Calculated properties

HSE06+D3(BJ) run on Hf4SSe3Te4 (space group Pm) finished: calculated widest gap near the Fermi level = 0.208 eV, calculated gap between filled and empty levels = 0.208 eV